Computed values

crystal	space group	system	functional	DFT-LDA atomic volume [A^3/atom]	E_form calculated within the LDA [eV/atom]	largest atomic magnetic moment in the local density approximation [μ_B]
BaFe2NaO6	P4/mmm	compare: mixture	DFT-LDA	10.46	-1.825	2.25